Q: What does r²SCAN give for AuSbF6 in P-1, No. 2?
A: The principal EFG component Vzz at the Au site is -10.3 ×10²¹ V/m², the EFG asymmetry parameter η at the Au site is 0.85, the magnitude of CQ(Au) is 136 MHz and the max. NQR freq. (Au) is 75.5 MHz.

Task: estimate the r²SCAN result for Sc2MgIr4Ga intermetallic in P4/mmm, No. 123.
Answer: principal EFG component Vzz at the Ir site 2.59 ×10²¹ V/m² and EFG asymmetry parameter η at the Ir site 0.51

Q: What does r²SCAN give for Y5Ir2Ag2 intermetallic in Cmce, No. 64?
A: The principal EFG component Vzz at the Ir site is -15.0 ×10²¹ V/m², the EFG asymmetry parameter η at the Ir site is 0.85, the magnitude of CQ(Ir) is 296 MHz and the max. NQR freq. (Ir) is 165 MHz.

Q: What does r²SCAN give for YPd2Au4 intermetallic in I4/mmm, No. 139?
A: The principal EFG component Vzz at the Au site is 20.3 ×10²¹ V/m², the EFG asymmetry parameter η at the Au site is 0.76, the magnitude of CQ(Au) is 268 MHz and the max. NQR freq. (Au) is 146 MHz.

Task: estimate the r²SCAN result for BaPt6Ga12 in R-3m.
Answer: principal EFG component Vzz at the Ba site 0.87 ×10²¹ V/m², magnitude of CQ(Ba) 4.99 MHz, max. NQR freq. (Ba) 2.49 MHz, principal EFG component Vzz at the Pt site -4.02 ×10²¹ V/m² and EFG asymmetry parameter η at the Pt site 0.16

Q: What does r2SCAN+U+rVV10 give for mercury molybdenum chloride (HgMoCl5) in P-1, No. 2?
A: The principal EFG component Vzz at the Hg site is -56.5 ×10²¹ V/m², the EFG asymmetry parameter η at the Hg site is 0.12, the magnitude of CQ(Hg) is 529 MHz and the max. NQR freq. (Hg) is 265 MHz.

Task: estimate the r²SCAN result for Y2CrIr3 intermetallic in R-3m, No. 166.
Answer: principal EFG component Vzz at the Ir site -22.4 ×10²¹ V/m², EFG asymmetry parameter η at the Ir site 0.92, magnitude of CQ(Ir) 442 MHz and max. NQR freq. (Ir) 250 MHz

Task: estimate the r2SCAN+rVV10 result for OsI2F2 in Cmmm, No. 65.
Answer: principal EFG component Vzz at the Os site -6.72 ×10²¹ V/m², EFG asymmetry parameter η at the Os site 0.35, magnitude of CQ(Os) 140 MHz and max. NQR freq. (Os) 71.3 MHz